With DFT (LDA), we obtain for Ba2RuNbO6 (P4/mmm) (+3% uniaxial strain along [110]) a density of states within about 0.2 eV of the Fermi level of 0.433 states/eV per atom, a spin polarisation near the Fermi level of -5.47 % and a largest spin moment on one atom of 0.366 μB. With LDA+SOC, we obtain for rocksalt ScSe (Fm-3m, No. 225) a density of states within about 0.2 eV of the Fermi level of 0.568 states/eV per atom and a mean Fermi velocity of 6.811 10⁵ m/s. With DFT-PBEsol, we obtain for NaSnO3 (P4mm, No. 99) (remark: doubtful: the average over energy may be far from the value at the Fermi level itself, and can even change the other way) a density of states within about 0.2 eV of the Fermi level of 0.999 states/eV per atom. With MS2, we obtain for a freestanding sheet of BiTaSe4 (+1% uniaxial strain in its plane, at right angles to a shortest lattice vector) a density of states within about 0.2 eV of the Fermi level of 0.271 states/eV per atom. With DFT-r2SCAN, we obtain for GdCoAgB2 (I-4m2, No. 119) a density of states within about 0.2 eV of the Fermi level of 0.555 states/eV per atom, a spin polarisation near the Fermi level of -23.68 % and a largest spin moment on one atom of 6.812 μB. Calculations on WNbO4 (Cmmm, No. 65) with DFT-r2SCAN yield a density of states within about 0.2 eV of the Fermi level of 0.477 states/eV per atom. Calculations on Sn3SiGe4 (R3) (+2% biaxial strain in the (0001) plane) with DFT-PBE yield a density of states within about 0.2 eV of the Fermi level of 0.373 states/eV per atom, an energy relative to the unstrained cell of 4.084 meV/atom and a mean in-plane stress, positive in tension of 1.360 GPa. With PBEsol+D3(BJ), we obtain for AuSbPI (P3m1, No. 156) a density of states within about 0.2 eV of the Fermi level of 0.518 states/eV per atom. Calculations on Cu2PF (P-4m2, No. 115) with DFT-PBE yield a density of states within about 0.2 eV of the Fermi level of 0.282 states/eV per atom and a mean Fermi velocity of 5.840 10⁵ m/s. Calculations on LiCdH2 (P4/mmm, No. 123) (at 10 GPa) with DFT-PBEsol yield a density of states within about 0.2 eV of the Fermi level of 0.151 states/eV per atom and a mean Fermi velocity of 10.02 10⁵ m/s. Calculations on Co2Cu (P4/mmm, No. 123) with RPBE yield a density of states within about 0.2 eV of the Fermi level of 1.487 states/eV per atom, a mean Fermi velocity of 2.335 10⁵ m/s, a spin polarisation near the Fermi level of -79.09 % and a largest spin moment on one atom of 1.830 μB. Calculations on a freestanding sheet of TaMoS4 (on the lattice of TaMoSe4) with DFT-PBE yield a density of states within about 0.2 eV of the Fermi level of 0.393 states/eV per atom. With DFT (LDA), we obtain for ThFe2 (Fd-3m, No. 227) (spins ferromagnetic) a density of states within about 0.2 eV of the Fermi level of 1.522 states/eV per atom, a spin polarisation near the Fermi level of -46.63 % and a largest spin moment on one atom of 1.305 μB. Calculations on MgSnGe2Sb4 (Cm, No. 8) (-3% uniaxial strain along [010]) with SCAN yield a density of states within about 0.2 eV of the Fermi level of 0.361 states/eV per atom. With DFT-PBEsol, we obtain for PdPtGeSi (Pm) a density of states within about 0.2 eV of the Fermi level of 0.240 states/eV per atom. With MS2, we obtain for Ga3AlNAs3 (Pm, No. 6) a density of states within about 0.2 eV of the Fermi level of 0.028 states/eV per atom. Calculations on LiOsO3 (R-3c, No. 167) (-1.5% biaxial strain in the (10-10) plane) with DFT-PBEsol yield a density of states within about 0.2 eV of the Fermi level of 0.509 states/eV per atom, an energy relative to the unstrained cell of 3.871 meV/atom and a mean in-plane stress, positive in tension of -4.188 GPa. Calculations on Ga2BC2 (I4/mmm, No. 139) with RPBE yield a density of states within about 0.2 eV of the Fermi level of 0.152 states/eV per atom. With RPBE, we obtain for Ag5NiSn2 (Pmm2, No. 25) (+2.4% uniaxial strain along [001]) a density of states within about 0.2 eV of the Fermi level of 0.393 states/eV per atom and a uniaxial stress, positive in tension of 1.171 GPa. Calculations on MnCoAsCl (P3m1, No. 156) (at 4 GPa) with DFT-PBEsol yield a density of states within about 0.2 eV of the Fermi level of 0.656 states/eV per atom, a mean Fermi velocity of 2.348 10⁵ m/s, a spin polarisation near the Fermi level of -21.36 % and a largest spin moment on one atom of 2.643 μB. Calculations on PdAg3Sn4 (P2/m, No. 10) with vdW-DF2 yield a density of states within about 0.2 eV of the Fermi level of 0.472 states/eV per atom. Calculations on fluorite-type PtAl2 (Fm-3m, No. 225) with DFT-PBEsol yield a density of states within about 0.2 eV of the Fermi level of 0.390 states/eV per atom, a mean Fermi velocity of 9.981 10⁵ m/s, a shear modulus (Hill average) of 41.98 GPa, a Young's modulus (Hill average) of 114.5 GPa, an elastic constant C11 of 186.9 GPa and an elastic constant C12 of 116.1 GPa. With DFT-PBEsol, we obtain for Li3ZnSn (R3m, No. 160) (+1.2% uniaxial strain along [0001]) a density of states within about 0.2 eV of the Fermi level of 0.217 states/eV per atom. With DFT (LDA), we obtain for HfZrN2 (P-6m2, No. 187) a density of states within about 0.2 eV of the Fermi level of 0.258 states/eV per atom and a mean Fermi velocity of 4.804 10⁵ m/s.